Relaxed structures from a DFT study of these cases:
- an O vacancy with added 2 H near the interface of SiO2 on 4H-SiC(11-20)
- an O vacancy near the interface of SiO2 on 4H-SiC(11-20)

They can include metastable forms and reference structures, such as a clean host or a free molecule. Learned potentials proposed many of the starting structures, and made any amorphous part.

A periodic cell (C80H6O56Si106, charge +1, net moment 1 μB), relaxed in r2SCAN:
248
Lattice="10.6618 0 0 0 10.0772 0 0.455 0.5969 26.1351" pbc="T T T"
C 8.106 2.12 0.51
Si 2.807 0.168 0.616
C 2.838 2.088 0.569
Si 6.349 7.632 0.65
C 6.42 9.528 0.601
Si 8.123 0.218 0.697
Si 4.576 5.199 0.71
C 4.559 7.088 0.654
C 10.054 7.227 0.723
C 1.089 9.52 0.743
Si 1.032 2.643 0.762
Si 6.334 2.731 0.759
C 0.941 4.538 0.767
C 6.341 4.603 0.803
Si 9.927 5.358 0.769
Si 1.179 7.676 0.874
Si 9.03 2.735 2.123
Si 0.132 0.177 2.212
Si 5.455 0.156 2.153
Si 3.708 2.676 2.176
C 3.694 4.559 2.232
C 7.278 7.115 2.21
Si 3.726 7.72 2.243
Si 9.054 7.777 2.219
C 3.681 9.624 2.191
C 9.019 9.664 2.216
C 5.472 2.044 2.252
C 0.132 2.062 2.256
C 9.036 4.625 2.256
Si 1.92 5.169 2.276
Si 7.257 5.229 2.294
C 1.989 7.04 2.36
Si 2.811 0.172 3.742
Si 8.138 0.199 3.748
C 2.807 2.064 3.737
C 8.147 2.092 3.713
C 6.367 9.62 3.719
Si 1.025 2.684 3.787
Si 6.364 2.686 3.774
C 1.028 4.566 3.81
C 6.361 4.576 3.804
Si 4.589 5.203 3.772
Si 9.921 5.217 3.792
C 4.621 7.103 3.769
C 9.925 7.119 3.772
Si 1.046 7.723 3.812
Si 6.389 7.736 3.754
C 1.037 9.613 3.756
Si 0.147 0.17 5.3
Si 5.478 0.168 5.278
C 0.145 2.061 5.324
C 5.48 2.061 5.313
Si 3.701 2.685 5.289
Si 9.033 2.695 5.282
C 3.702 4.575 5.314
C 9.033 4.582 5.322
Si 1.928 5.205 5.327
Si 7.257 5.21 5.323
C 1.935 7.101 5.34
C 7.266 7.106 5.304
Si 3.712 7.726 5.301
Si 9.037 7.736 5.304
C 3.702 9.615 5.292
C 9.027 9.627 5.294
Si 2.816 0.167 6.835
Si 8.145 0.172 6.833
C 2.816 2.062 6.843
C 8.146 2.066 6.836
Si 6.368 2.685 6.848
Si 4.596 5.204 6.847
Si 9.928 5.209 6.848
C 4.6 7.1 6.84
C 9.929 7.106 6.847
Si 6.375 7.727 6.836
C 1.038 9.616 6.848
C 6.368 9.615 6.831
Si 1.038 2.686 6.858
C 1.041 4.574 6.866
C 6.371 4.575 6.86
Si 1.044 7.727 6.858
C 0.152 2.063 8.41
C 5.483 2.059 8.397
Si 3.705 2.682 8.384
Si 9.037 2.686 8.378
C 3.71 4.571 8.393
C 9.042 4.574 8.386
Si 1.935 5.205 8.392
Si 7.267 5.203 8.384
C 1.937 7.101 8.396
C 7.267 7.099 8.381
Si 3.712 7.723 8.369
Si 9.042 7.727 8.378
C 3.704 9.612 8.386
C 9.034 9.615 8.38
Si 0.15 10.247 8.384
Si 5.481 10.242 8.374
C 2.817 2.056 9.937
C 8.152 2.058 9.929
Si 6.373 2.679 9.934
C 1.052 4.574 9.939
C 6.383 4.568 9.929
Si 4.61 5.196 9.921
Si 9.937 5.203 9.909
C 4.609 7.094 9.904
C 9.939 7.099 9.92
Si 1.049 7.727 9.921
Si 6.385 7.721 9.911
C 1.034 9.618 9.934
C 6.368 9.609 9.925
Si 2.812 10.242 9.925
Si 8.147 10.241 9.914
Si 1.043 2.687 9.95
C 9.056 4.567 11.448
Si 3.717 7.718 11.416
C 5.479 2.05 11.488
C 10.822 2.076 11.528
Si 3.708 2.67 11.472
Si 9.042 2.681 11.46
C 3.724 4.554 11.471
Si 1.958 5.205 11.46
Si 7.279 5.192 11.457
C 1.946 7.101 11.462
C 7.297 7.089 11.453
Si 9.066 7.728 11.451
C 3.697 9.607 11.482
C 9.031 9.614 11.46
Si 5.47 10.237 11.458
Si 10.809 10.256 11.47
Si 9.985 5.22 12.938
C 4.668 7.032 12.898
C 8.12 2.032 13.004
C 2.832 2.062 13.035
Si 6.36 2.663 13.035
C 6.389 4.545 13.011
C 1.108 4.612 13.023
Si 4.623 5.162 12.994
C 9.962 7.103 13.004
Si 6.407 7.712 12.959
Si 1.073 7.753 12.994
C 1.024 9.625 13.014
C 6.334 9.598 13.003
Si 2.796 10.244 13.028
Si 8.112 10.21 12.99
Si 1.078 2.713 13.08
Si 3.807 7.664 14.336
Si 9.039 2.714 14.426
C 9.133 4.578 14.45
Si 7.367 5.196 14.479
Si 1.95 5.336 14.548
C 7.256 7.088 14.541
C 2.052 7.21 14.532
Si 9.032 7.669 14.534
C 3.743 9.48 14.526
C 9.003 9.528 14.483
Si 10.719 10.202 14.513
C 5.465 2.016 14.62
C 10.765 2.017 14.589
Si 3.685 2.677 14.585
C 3.713 4.609 14.621
Si 5.467 10.184 14.573
H 8.523 9.91 15.392
H 3.006 2.195 15.805
O 0.988 5.046 15.822
O 4.727 7.034 15.765
O 5.848 2.61 15.89
Si 10.044 5.295 15.912
O 9.712 6.901 15.861
O 3.12 9.394 15.871
O 6.143 9.374 15.859
O 0.601 9.486 15.874
O 8.511 2.318 15.97
O 0.392 2.414 15.992
Si 6.344 7.765 15.999
Si 1.781 8.389 15.992
H 6.795 2.458 16.075
H 6.088 5.037 16.136
Si 4.624 5.256 16.1
Si 9.761 2.789 16.957
O 9.623 4.407 17.213
O 1.615 7.576 17.365
O 3.978 4.985 17.541
O 6.877 7.391 17.47
O 9.773 2.048 18.348
Si 7.094 8.127 18.941
O 8.543 8.857 18.936
Si 4.383 4.391 19.01
Si 1.664 7.812 18.972
O 5.784 9.07 19.082
O 3.848 2.894 19.169
O 5.982 4.384 19.243
O 3.239 8.097 19.208
O 0.548 8.938 19.33
O 3.702 10.501 19.614
Si 4.353 9.068 19.848
Si 9.269 2.127 19.888
O 7.72 2.552 19.925
O 1.35 6.509 19.883
Si 9.75 9.21 19.993
O 3.69 5.328 20.097
Si 3.242 1.819 20.205
O 1.646 2.045 20.246
O 7.099 7.14 20.192
O 9.54 0.658 20.455
Si 6.806 3.746 20.504
O 10.083 3.185 20.784
Si 2.363 5.748 20.91
O 7.668 4.895 21.224
Si 0.92 2.99 21.345
O 9.652 8.391 21.37
O 4.564 8.652 21.391
O 1.607 4.448 21.475
O 5.801 3.226 21.629
Si 7.106 6.354 21.609
O 3.683 1.884 21.755
O 2.925 6.688 22.107
O 5.588 6.349 22.179
Si 4.365 7.395 22.4
Si 4.992 2.253 22.616
O 8.069 6.981 22.742
O 0.993 2.271 22.8
Si 8.941 8.345 22.82
O 5.87 0.956 22.958
O 7.939 9.57 23.123
Si 7.157 0.676 23.904
O 8.061 2.028 23.909
O 4.433 7.942 23.909
O 10.108 8.284 23.946
O 4.566 2.975 23.984
O 10.041 3.766 24.043
Si 0.855 3.12 24.172
O 2.225 4.006 24.331
O 7.593 4.566 24.419
Si 8.638 3.301 24.732
Si 3.651 3.679 25.103
Si 3.972 8.368 25.383
Si 10.304 8.983 25.389
O 6.464 10.483 25.371
O 4.314 5.112 25.524
Si 7.773 5.797 25.493
O 7.455 7.422 25.456
O 0.975 9.955 25.513
O 3.879 10.005 25.479
O 9.154 10.12 25.511
O 0.759 2.449 25.645
H 6.012 2.888 25.734
O 9.383 5.651 25.669
O 2.485 7.749 25.694
H 1.925 5.531 26.033

A periodic cell (C80H6O56Si106), relaxed in r2SCAN:
248
Lattice="10.6618 0 0 0 10.0772 0 0.455 0.5969 26.1351" pbc="T T T"
C 8.087 2.12 0.514
Si 2.788 0.17 0.624
C 2.812 2.09 0.578
C 6.402 9.528 0.607
Si 8.104 0.218 0.703
Si 4.557 5.201 0.72
C 4.541 7.089 0.66
C 10.039 7.226 0.725
Si 6.332 7.632 0.658
C 1.072 9.518 0.749
Si 1.006 2.639 0.762
Si 6.314 2.73 0.763
C 0.919 4.535 0.772
C 6.321 4.603 0.809
Si 9.907 5.356 0.776
Si 1.164 7.674 0.876
Si 9.008 2.73 2.129
Si 0.112 0.171 2.218
Si 5.435 0.151 2.157
C 5.449 2.039 2.25
Si 3.686 2.672 2.181
C 3.672 4.555 2.238
C 7.26 7.109 2.214
Si 3.707 7.715 2.249
Si 9.036 7.771 2.223
C 3.661 9.62 2.194
C 9 9.659 2.219
C 0.108 2.055 2.254
C 9.015 4.621 2.26
Si 1.899 5.163 2.284
Si 7.237 5.224 2.301
C 1.97 7.034 2.362
Si 2.79 0.163 3.747
C 2.783 2.055 3.736
C 8.124 2.083 3.712
C 6.346 9.611 3.718
Si 8.117 0.189 3.752
Si 1.002 2.675 3.79
Si 6.341 2.677 3.775
C 1.006 4.556 3.813
C 6.339 4.567 3.806
Si 4.567 5.194 3.781
Si 9.899 5.207 3.8
C 4.601 7.095 3.772
C 9.905 7.109 3.774
Si 1.026 7.714 3.817
Si 6.37 7.727 3.759
C 1.016 9.604 3.758
Si 0.125 0.157 5.305
Si 5.456 0.155 5.279
C 0.121 2.047 5.321
C 5.455 2.048 5.304
Si 3.677 2.672 5.291
Si 9.009 2.681 5.286
C 3.679 4.562 5.317
C 9.01 4.569 5.325
Si 1.904 5.191 5.337
Si 7.234 5.197 5.33
C 1.913 7.087 5.342
C 7.245 7.093 5.303
Si 3.691 7.713 5.308
Si 9.016 7.722 5.31
C 3.68 9.602 5.29
C 9.005 9.613 5.293
C 2.789 2.045 6.834
C 8.121 2.049 6.83
Si 6.342 2.668 6.843
C 4.577 7.083 6.841
C 9.907 7.088 6.848
Si 6.352 7.71 6.839
C 1.014 9.598 6.846
C 6.345 9.597 6.824
Si 2.792 10.227 6.838
Si 8.122 10.232 6.835
Si 1.012 2.668 6.862
C 1.016 4.557 6.871
C 6.346 4.558 6.86
Si 4.571 5.188 6.856
Si 9.903 5.192 6.859
Si 1.022 7.71 6.867
C 5.455 2.038 8.373
C 10.786 2.043 8.405
Si 3.677 2.659 8.381
Si 9.01 2.664 8.381
C 3.683 4.55 8.397
C 9.015 4.554 8.39
Si 1.908 5.183 8.407
Si 7.239 5.185 8.392
C 1.912 7.08 8.399
C 7.244 7.079 8.375
Si 3.688 7.702 8.378
Si 9.018 7.706 8.384
C 3.679 9.591 8.38
C 9.011 9.594 8.375
Si 5.457 10.221 8.371
Si 10.787 10.226 8.39
C 2.785 2.031 9.916
C 8.122 2.034 9.916
Si 6.34 2.652 9.916
C 1.023 4.548 9.949
C 6.351 4.543 9.927
Si 4.575 5.174 9.937
Si 9.909 5.178 9.924
C 4.582 7.069 9.904
C 9.916 7.072 9.92
Si 1.025 7.702 9.934
Si 6.36 7.697 9.912
C 1.011 9.593 9.931
C 6.344 9.584 9.909
Si 2.79 10.216 9.927
Si 8.12 10.216 9.914
Si 1.013 2.66 9.955
C 5.451 2.031 11.431
C 7.275 7.056 11.44
Si 3.695 7.686 11.433
C 9.01 9.583 11.448
C 10.783 2.048 11.52
Si 3.675 2.637 11.457
Si 9.005 2.646 11.463
C 3.684 4.526 11.484
C 9.025 4.538 11.46
Si 1.919 5.178 11.487
Si 7.246 5.162 11.455
C 1.919 7.072 11.469
Si 9.043 7.699 11.457
C 3.674 9.575 11.471
Si 5.446 10.218 11.452
Si 10.784 10.226 11.476
C 4.638 6.996 12.902
Si 6.374 7.689 12.944
C 2.764 2.022 12.979
C 8.081 1.995 12.98
Si 6.304 2.592 13.031
C 6.352 4.507 13.009
Si 4.586 5.125 13.022
Si 9.933 5.191 12.974
C 9.941 7.073 13.012
Si 1.065 7.716 13.02
C 0.997 9.591 13.015
C 6.32 9.554 12.97
Si 2.773 10.212 13.023
Si 8.081 10.175 12.98
Si 1.033 2.684 13.085
C 1.064 4.585 13.064
C 5.42 1.928 14.448
Si 8.945 2.665 14.445
Si 7.275 5.243 14.432
Si 3.846 7.642 14.398
Si 3.703 2.529 14.51
C 9.008 4.555 14.498
C 7.241 7.091 14.522
Si 9.01 7.655 14.537
C 3.727 9.473 14.504
C 8.979 9.508 14.473
Si 5.459 10.218 14.537
Si 10.689 10.179 14.513
C 10.701 1.999 14.59
C 3.701 4.489 14.647
Si 1.953 5.299 14.607
C 2.06 7.171 14.55
H 8.481 9.894 15.371
H 2.945 2.05 15.687
H 6.336 4.95 15.704
O 4.776 7.164 15.716
O 0.932 5.018 15.842
O 6.19 9.426 15.816
Si 9.989 5.273 15.934
O 9.677 6.881 15.869
O 0.573 9.449 15.867
O 3.089 9.402 15.85
O 8.435 2.294 15.983
O 0.328 2.396 15.995
H 5.649 2.53 16.038
Si 6.284 7.806 15.969
Si 1.78 8.373 15.986
Si 4.723 4.513 16.198
O 5.341 3.151 16.787
Si 9.68 2.759 16.948
O 9.566 4.382 17.232
O 6.904 7.423 17.427
O 1.601 7.592 17.383
O 4.213 5.213 17.557
O 9.721 2.026 18.351
Si 7.098 8.124 18.9
O 8.516 8.917 18.944
Si 4.454 4.549 19.038
Si 1.633 7.894 18.971
O 5.78 9.038 19.08
O 3.786 3.108 19.244
O 3.165 8.298 19.233
O 0.502 9.004 19.311
O 6.026 4.469 19.37
O 3.905 0.592 19.61
Si 4.368 9.161 19.849
Si 9.271 2.155 19.897
O 1.345 6.601 19.914
O 7.727 2.581 20.005
Si 9.72 9.261 19.995
O 3.738 5.549 20.06
Si 3.286 1.923 20.205
O 1.673 2.02 20.242
O 7.151 7.132 20.161
O 9.534 0.699 20.504
Si 6.838 3.782 20.593
O 10.128 3.233 20.733
Si 2.388 5.827 20.893
Si 0.959 3.02 21.3
O 7.708 4.923 21.315
O 1.692 4.464 21.396
O 9.646 8.424 21.367
O 4.541 8.718 21.396
Si 7.122 6.395 21.599
O 5.834 3.265 21.721
O 3.675 1.967 21.775
O 2.922 6.728 22.137
O 5.596 6.415 22.155
Si 4.365 7.447 22.391
Si 4.985 2.276 22.649
O 0.99 2.328 22.773
O 8.059 7.027 22.753
Si 8.94 8.379 22.815
O 5.841 0.958 22.974
O 7.938 9.601 23.126
Si 7.136 0.686 23.91
O 8.036 2.041 23.919
O 4.441 7.969 23.913
O 10.104 8.305 23.945
O 4.551 2.966 24.03
O 10.019 3.776 24.047
Si 0.84 3.142 24.16
O 2.209 4.028 24.335
O 7.572 4.572 24.427
Si 8.619 3.309 24.739
Si 3.625 3.688 25.12
Si 3.961 8.374 25.385
Si 10.289 8.987 25.393
O 6.449 10.482 25.377
O 4.29 5.12 25.536
Si 7.752 5.802 25.5
O 7.436 7.425 25.463
O 0.96 9.957 25.519
O 3.862 10.011 25.486
O 9.14 10.124 25.518
O 0.748 2.455 25.628
H 5.999 2.891 25.735
O 9.362 5.654 25.675
O 2.473 7.753 25.694
H 1.902 5.532 26.039

A periodic cell (C80H6O56Si106, charge -2), relaxed in r2SCAN:
248
Lattice="10.6618 0 0 0 10.0772 0 0.455 0.5969 26.1351" pbc="T T T"
C 8.105 2.114 0.511
Si 2.808 0.154 0.615
C 2.831 2.076 0.572
C 6.42 9.521 0.603
Si 8.122 0.211 0.704
Si 4.574 5.189 0.713
C 4.556 7.078 0.653
C 10.056 7.219 0.728
Si 6.347 7.625 0.652
C 1.089 9.51 0.743
Si 1.025 2.629 0.754
Si 6.333 2.725 0.757
C 0.937 4.527 0.764
C 6.34 4.597 0.8
Si 9.924 5.35 0.773
Si 1.18 7.667 0.878
Si 9.026 2.725 2.127
Si 5.454 0.146 2.155
Si 0.132 0.167 2.215
C 5.467 2.035 2.241
C 0.127 2.051 2.247
Si 3.702 2.664 2.178
C 3.69 4.548 2.229
C 7.277 7.105 2.205
Si 3.725 7.709 2.246
Si 9.054 7.768 2.224
C 3.68 9.613 2.185
C 9.019 9.655 2.216
C 9.034 4.617 2.253
Si 1.917 5.158 2.279
Si 7.255 5.221 2.294
C 1.989 7.029 2.359
Si 2.809 0.161 3.745
C 2.801 2.053 3.728
C 8.142 2.082 3.704
C 6.365 9.61 3.709
Si 8.137 0.188 3.752
Si 1.02 2.673 3.788
Si 6.359 2.676 3.77
C 1.025 4.555 3.804
C 6.358 4.567 3.793
Si 4.585 5.192 3.777
Si 9.918 5.206 3.797
C 4.62 7.093 3.764
C 9.924 7.109 3.768
Si 1.045 7.712 3.818
Si 6.389 7.726 3.757
C 1.036 9.603 3.75
Si 0.145 0.159 5.306
Si 5.475 0.158 5.279
C 0.14 2.05 5.313
C 5.474 2.051 5.291
Si 3.695 2.674 5.291
Si 9.028 2.684 5.286
C 3.698 4.565 5.305
C 9.03 4.572 5.314
Si 1.923 5.193 5.336
Si 7.253 5.199 5.323
C 1.933 7.09 5.336
C 7.264 7.096 5.293
Si 3.711 7.715 5.308
Si 9.036 7.725 5.311
C 3.699 9.605 5.281
C 9.025 9.616 5.285
Si 2.812 0.157 6.84
Si 8.141 0.161 6.837
C 2.808 2.052 6.825
C 8.14 2.055 6.818
Si 6.361 2.675 6.839
C 6.366 4.565 6.838
C 4.597 7.09 6.832
C 9.927 7.095 6.839
Si 6.373 7.716 6.84
C 1.034 9.604 6.838
C 6.365 9.603 6.812
Si 1.032 2.675 6.864
C 1.036 4.564 6.86
Si 4.591 5.193 6.855
Si 9.923 5.197 6.858
Si 1.042 7.715 6.87
C 5.475 2.047 8.354
C 10.807 2.053 8.396
Si 3.698 2.671 8.386
Si 9.03 2.675 8.382
C 3.704 4.561 8.381
C 9.036 4.564 8.375
Si 1.93 5.192 8.41
Si 7.258 5.193 8.382
C 1.932 7.09 8.392
C 7.264 7.089 8.363
Si 3.709 7.713 8.383
Si 9.038 7.714 8.388
C 3.699 9.602 8.369
C 9.031 9.603 8.364
Si 0.145 10.236 8.394
Si 5.477 10.232 8.372
C 2.805 2.047 9.912
C 8.143 2.046 9.903
Si 6.36 2.672 9.909
C 1.044 4.563 9.937
C 6.376 4.56 9.889
Si 4.6 5.186 9.938
Si 9.931 5.189 9.927
C 4.601 7.085 9.896
C 9.935 7.085 9.909
Si 1.044 7.714 9.941
Si 6.38 7.708 9.92
C 1.031 9.606 9.923
C 6.363 9.595 9.894
Si 2.809 10.234 9.932
Si 8.139 10.229 9.916
Si 1.036 2.676 9.962
C 5.469 2.043 11.402
C 9.051 4.551 11.44
C 7.293 7.07 11.43
Si 3.715 7.707 11.444
C 9.031 9.597 11.436
C 10.812 2.066 11.514
Si 3.699 2.666 11.473
Si 9.03 2.665 11.464
C 3.705 4.551 11.46
Si 1.944 5.191 11.496
Si 7.265 5.173 11.452
C 1.936 7.091 11.463
Si 9.057 7.708 11.463
C 3.689 9.599 11.461
Si 5.464 10.236 11.452
Si 10.803 10.245 11.481
C 6.374 4.524 12.917
C 4.654 7.024 12.896
C 8.106 2.009 12.962
C 2.806 2.071 13.007
Si 6.325 2.635 13.008
Si 4.618 5.138 13.03
Si 9.943 5.196 12.987
C 9.949 7.084 13.004
Si 1.073 7.729 13.028
Si 6.399 7.687 12.968
C 1.016 9.613 13.009
C 6.337 9.565 12.951
Si 8.09 10.191 12.975
Si 2.793 10.266 13.027
Si 1.073 2.717 13.099
C 1.097 4.612 13.062
C 5.457 1.961 14.412
Si 8.963 2.696 14.434
Si 3.857 7.69 14.388
C 9.02 4.561 14.472
C 7.224 7.075 14.54
C 2.074 7.204 14.546
Si 8.981 7.636 14.533
C 3.736 9.522 14.481
C 8.986 9.504 14.457
Si 10.689 10.191 14.506
Si 5.475 10.266 14.516
C 10.721 2.008 14.582
Si 3.786 2.657 14.571
Si 7.115 5.125 14.572
Si 2.043 5.311 14.635
C 3.808 4.571 14.663
H 8.482 9.899 15.347
H 3.017 2.144 15.727
O 4.735 7.311 15.744
O 0.954 5.036 15.822
O 3.063 9.486 15.811
O 6.212 9.48 15.782
Si 10.003 5.267 15.892
O 9.693 6.881 15.854
O 0.557 9.461 15.869
O 8.466 2.277 15.969
O 0.349 2.39 15.994
Si 6.284 7.849 15.965
Si 1.792 8.415 15.961
H 5.957 2.62 16.123
Si 5.19 4.718 16.246
O 5.651 3.237 16.822
Si 9.695 2.772 16.928
H 6.011 5.725 16.958
O 9.598 4.388 17.217
O 1.637 7.652 17.376
O 6.959 7.669 17.45
O 3.966 4.893 17.493
O 9.719 2.048 18.349
Si 4.371 4.334 18.924
Si 7.111 8.282 18.928
Si 1.695 7.84 18.966
O 8.562 9.019 19.016
O 4.048 2.771 19.208
O 5.782 9.198 19.18
O 3.285 8.027 19.264
O 5.933 4.497 19.382
O 0.605 8.995 19.372
O 3.5 10.434 19.705
Si 9.25 2.172 19.882
O 1.321 6.551 19.886
Si 4.329 9.086 19.88
O 7.694 2.566 19.992
Si 9.811 9.303 20.02
O 3.546 5.129 20.081
Si 3.258 1.839 20.216
O 1.693 2.235 20.233
O 7.141 7.238 20.163
O 9.63 0.746 20.526
Si 6.79 3.789 20.538
O 10.06 3.261 20.756
Si 2.325 5.748 20.884
O 7.697 4.94 21.223
Si 0.887 3.09 21.334
O 9.712 8.458 21.393
O 4.561 8.701 21.439
Si 7.129 6.407 21.541
O 1.474 4.571 21.594
O 5.864 3.263 21.744
O 3.702 1.885 21.777
O 5.614 6.384 22.136
O 2.954 6.685 22.065
Si 4.375 7.4 22.376
Si 5.006 2.256 22.629
O 8.08 7.013 22.712
O 0.97 2.304 22.772
Si 8.961 8.361 22.807
O 5.872 0.946 22.974
O 7.961 9.581 23.141
Si 7.162 0.676 23.906
O 8.07 2.026 23.922
O 4.432 7.897 23.915
O 4.56 2.932 24.023
O 10.107 8.271 23.961
O 10.04 3.78 24.063
Si 0.856 3.128 24.154
O 2.229 4.005 24.337
O 7.593 4.563 24.423
Si 8.639 3.301 24.738
Si 3.648 3.665 25.111
Si 3.971 8.348 25.377
Si 10.304 8.973 25.395
O 6.468 10.481 25.375
O 4.313 5.099 25.529
Si 7.768 5.796 25.491
O 7.447 7.419 25.452
O 0.977 9.942 25.512
O 3.875 9.987 25.476
O 9.16 10.115 25.521
O 0.765 2.44 25.625
H 6.021 2.889 25.724
O 9.377 5.66 25.672
O 2.481 7.737 25.696
H 1.919 5.522 26.03

A periodic cell (C80H6O56Si106, charge -1, net moment 1 μB), relaxed in r2SCAN:
248
Lattice="10.6618 0 0 0 10.0772 0 0.455 0.5969 26.1351" pbc="T T T"
C 8.099 2.123 0.52
Si 2.801 0.172 0.63
C 2.827 2.092 0.582
C 6.416 9.531 0.616
Si 8.118 0.22 0.711
Si 4.569 5.204 0.725
C 4.553 7.092 0.666
C 10.052 7.23 0.731
Si 6.344 7.635 0.664
Si 1.022 2.644 0.771
Si 6.327 2.734 0.769
C 0.932 4.54 0.776
C 6.333 4.607 0.813
Si 9.919 5.361 0.782
C 1.083 9.522 0.752
Si 1.176 7.678 0.884
Si 9.023 2.734 2.136
Si 0.127 0.176 2.224
Si 5.45 0.155 2.166
Si 3.7 2.676 2.188
C 3.687 4.559 2.242
C 7.275 7.113 2.217
Si 9.051 7.776 2.23
C 3.675 9.624 2.198
C 9.016 9.663 2.224
C 5.463 2.043 2.255
C 0.123 2.06 2.261
C 9.03 4.625 2.263
Si 1.914 5.168 2.289
Si 7.251 5.229 2.306
Si 3.721 7.72 2.256
C 1.985 7.039 2.367
C 2.799 2.061 3.739
C 8.14 2.088 3.716
C 6.363 9.616 3.722
Si 2.806 0.169 3.755
Si 8.134 0.195 3.76
Si 1.018 2.68 3.798
Si 6.357 2.682 3.781
C 1.023 4.562 3.816
C 6.355 4.573 3.807
Si 4.584 5.2 3.787
Si 9.916 5.213 3.805
C 4.618 7.1 3.775
C 9.922 7.115 3.777
Si 1.042 7.719 3.825
Si 6.386 7.732 3.766
C 1.033 9.609 3.761
Si 0.143 0.163 5.313
Si 5.474 0.162 5.288
C 0.138 2.054 5.324
C 5.473 2.055 5.306
Si 3.694 2.678 5.298
Si 9.026 2.688 5.293
C 3.697 4.569 5.318
C 9.028 4.575 5.326
Si 1.923 5.198 5.342
Si 7.252 5.203 5.335
C 1.931 7.094 5.345
C 7.263 7.099 5.305
Si 3.709 7.72 5.316
Si 9.034 7.729 5.317
C 3.697 9.609 5.293
C 9.023 9.62 5.295
Si 2.812 0.158 6.847
Si 8.14 0.162 6.843
C 2.808 2.053 6.836
C 8.139 2.057 6.831
Si 6.361 2.676 6.85
C 4.597 7.091 6.843
C 9.926 7.096 6.848
Si 6.372 7.717 6.848
C 1.033 9.606 6.848
C 6.364 9.605 6.826
Si 1.031 2.676 6.869
C 1.036 4.565 6.87
C 6.366 4.566 6.858
Si 4.591 5.195 6.863
Si 9.923 5.199 6.863
Si 1.041 7.718 6.874
C 5.476 2.047 8.372
C 10.807 2.052 8.405
Si 3.699 2.67 8.389
Si 9.031 2.674 8.387
C 3.706 4.56 8.397
C 9.038 4.562 8.386
Si 1.931 5.192 8.412
Si 7.261 5.192 8.396
C 1.933 7.089 8.399
C 7.264 7.088 8.377
Si 3.71 7.711 8.388
Si 9.039 7.714 8.391
C 3.699 9.599 8.381
C 9.031 9.603 8.375
Si 0.145 10.235 8.398
Si 5.477 10.23 8.381
C 2.807 2.042 9.916
C 8.143 2.043 9.914
Si 6.362 2.665 9.922
C 1.048 4.559 9.944
C 6.379 4.554 9.919
Si 4.606 5.182 9.946
Si 9.931 5.186 9.927
C 4.605 7.079 9.907
C 9.937 7.083 9.918
Si 1.046 7.712 9.941
Si 6.382 7.705 9.924
C 1.032 9.603 9.932
C 6.364 9.592 9.91
Si 2.811 10.227 9.935
Si 8.139 10.226 9.921
Si 1.036 2.671 9.962
C 5.476 2.04 11.429
C 9.049 4.548 11.448
C 7.294 7.064 11.444
Si 3.719 7.697 11.445
C 9.029 9.594 11.447
C 10.805 2.059 11.518
Si 3.703 2.654 11.464
Si 9.026 2.66 11.467
C 3.721 4.541 11.482
Si 1.957 5.187 11.486
Si 7.265 5.17 11.473
C 1.942 7.084 11.466
Si 9.06 7.707 11.464
C 3.695 9.587 11.471
Si 5.468 10.229 11.463
Si 10.802 10.239 11.482
C 4.656 7.01 12.912
C 2.793 2.042 12.976
C 8.104 2.006 12.979
Si 6.323 2.615 13.042
C 6.378 4.517 12.998
C 1.105 4.6 13.042
Si 9.978 5.199 12.957
C 9.96 7.083 13.005
Si 1.079 7.728 13.021
Si 6.4 7.685 12.967
C 1.018 9.604 13.013
C 6.338 9.559 12.974
Si 2.793 10.24 13.024
Si 8.095 10.186 12.984
Si 1.067 2.701 13.085
Si 4.615 5.132 13.053
C 5.436 1.944 14.446
Si 8.984 2.684 14.437
Si 3.85 7.676 14.396
Si 3.728 2.572 14.529
C 9.108 4.555 14.452
Si 7.324 5.173 14.494
C 7.248 7.071 14.54
C 2.069 7.189 14.544
Si 9.01 7.648 14.535
C 3.734 9.506 14.499
C 8.995 9.508 14.467
Si 5.476 10.241 14.543
Si 10.703 10.184 14.513
C 10.734 2 14.586
Si 1.992 5.304 14.596
C 3.714 4.512 14.658
H 8.495 9.895 15.363
H 2.94 2.056 15.666
O 4.734 7.265 15.744
O 0.975 5.028 15.838
O 3.069 9.447 15.833
O 6.219 9.439 15.811
Si 10.03 5.272 15.904
O 9.705 6.88 15.858
O 0.564 9.449 15.874
O 8.469 2.304 15.973
O 0.359 2.396 15.994
Si 6.278 7.811 15.967
Si 1.784 8.388 15.977
H 6.018 5.284 16.056
H 5.618 2.563 16.153
Si 4.718 4.595 16.273
O 5.194 3.142 16.843
Si 9.709 2.776 16.934
O 9.604 4.395 17.216
O 6.879 7.451 17.447
O 1.605 7.61 17.382
O 3.96 5.141 17.624
O 9.74 2.051 18.349
Si 7.086 8.139 18.908
Si 1.643 7.869 18.97
O 8.525 8.896 18.956
Si 4.363 4.505 19.055
O 5.785 9.08 19.122
O 3.193 8.213 19.245
O 3.769 3.045 19.33
O 5.956 4.471 19.347
O 0.525 8.994 19.339
O 3.799 0.529 19.648
Si 9.245 2.159 19.877
O 1.334 6.582 19.922
Si 4.354 9.129 19.863
O 7.7 2.59 19.957
Si 9.729 9.258 19.995
O 3.712 5.472 20.162
O 7.119 7.147 20.177
Si 3.234 1.872 20.262
O 1.625 2.011 20.293
O 9.509 0.699 20.484
Si 6.787 3.776 20.546
O 10.075 3.223 20.766
Si 2.35 5.811 20.933
Si 0.904 3.018 21.333
O 7.655 4.908 21.294
O 9.653 8.434 21.38
O 4.531 8.697 21.415
O 1.613 4.472 21.456
Si 7.096 6.386 21.597
O 5.8 3.222 21.679
O 3.644 1.896 21.831
O 5.58 6.399 22.183
O 2.889 6.728 22.172
Si 4.345 7.429 22.406
Si 4.976 2.256 22.648
O 8.057 7.012 22.743
O 0.96 2.311 22.802
Si 8.936 8.366 22.818
O 5.85 0.954 22.99
O 7.939 9.589 23.144
Si 7.147 0.685 23.919
O 8.052 2.038 23.925
O 4.442 7.962 23.925
O 4.572 2.977 24.028
O 10.098 8.292 23.956
O 10.029 3.79 24.071
Si 0.844 3.142 24.177
O 2.22 4.018 24.341
O 7.582 4.574 24.434
Si 8.627 3.31 24.747
Si 3.641 3.687 25.122
Si 3.97 8.375 25.394
Si 10.298 8.986 25.397
O 6.461 10.49 25.389
O 4.301 5.122 25.541
Si 7.762 5.806 25.504
O 7.444 7.429 25.465
O 0.97 9.957 25.52
O 3.873 10.013 25.492
O 9.152 10.126 25.525
O 0.756 2.456 25.645
H 6.012 2.896 25.74
O 9.371 5.667 25.681
O 2.483 7.755 25.702
H 1.916 5.534 26.042
